{"formula": "As2 Ba2 Pt1", "sg": "C2/m, no. 12", "xc": "WC", "remark": "doubtful: it includes the strain energy of another functional's geometry", "E_form [eV atom⁻¹]": -1.1}
{"formula": "Cu2HgSiTe3S", "sg": "Cm", "xc": "AM05", "remark": "doubtful: it includes the strain energy of another functional's geometry", "E_form [eV atom⁻¹]": -0.1}
{"formula": "Cu2 Zn1 Zr1", "sg": "Fm-3m, no. 225", "xc": "DFT-LDA", "remark": "doubtful: it includes the strain energy of another functional's geometry", "E_form [eV atom⁻¹]": -0.2}
{"formula": "Ge1 Hf1 Si1 Ti1", "sg": "P2_1/m, no. 11", "xc": "DFT (PBEsol)", "E_form [eV atom⁻¹]": -0.8}
{"formula": "Pb6 Se2 Sn1 Te5", "sg": "I4mm, no. 107", "xc": "BEEF-vdW", "remark": "doubtful: it includes the strain energy of another functional's geometry", "E_form [eV atom⁻¹]": -0.4}
{"formula": "Ir2 La2 P3 Pt2", "sg": "I-4m2, no. 119", "xc": "r2SCAN meta-GGA", "E_form [eV atom⁻¹]": -1.3}
{"formula": "Ge6SiC", "sg": "Cm", "xc": "DFT (PBEsol)", "E_form [eV atom⁻¹]": 0.3}
{"formula": "Ge1 Pt2 Se2 Sn1", "sg": "P2_1, no. 4", "xc": "rMS-RPBEl", "remark": "doubtful: it includes the strain energy of another functional's geometry", "E_form [eV atom⁻¹]": -0.5}
{"formula": "Hf2 N7 Nb3 Zr2", "sg": "C2/m, no. 12", "xc": "r2SCAN meta-GGA", "E_form [eV atom⁻¹]": -1.6}
{"formula": "MgCd3ZnTe5", "sg": "R3m", "xc": "PET-OMat-S+D3(BJ) (machine-learned potential)", "E_form [eV atom⁻¹]": -0.4}
{"formula": "Cl6 In1 K1 Ti1 Tl1", "sg": "R3, no. 146", "xc": "HSE06 hybrid DFT", "E_form [eV atom⁻¹]": -1.6}
{"formula": "Ti2CrZn", "sg": "P4/mmm", "xc": "HSE06 hybrid DFT", "remark": "doubtful: it includes the strain energy of another functional's geometry", "E_form [eV atom⁻¹]": 0.1}
{"formula": "Ga2 In2 Se3 Te1", "sg": "Pm, no. 6", "xc": "r²SCAN+D3(BJ)-ATM", "E_form [eV atom⁻¹]": -0.6}
{"formula": "Sc2TaNbGe2", "sg": "P-4m2", "xc": "HSE06 hybrid DFT", "remark": "doubtful: it includes the strain energy of another functional's geometry", "E_form [eV atom⁻¹]": -0.7}
{"formula": "MgSc5Zn4", "sg": "P4/mmm", "xc": "PET-OMat-S (machine-learned potential)", "E_form [eV atom⁻¹]": -0.3}
{"formula": "Al3 Ni2 Pt2 Si5", "sg": "Fmm2, no. 42", "xc": "OFR2", "remark": "doubtful: it includes the strain energy of another functional's geometry", "E_form [eV atom⁻¹]": -0.6}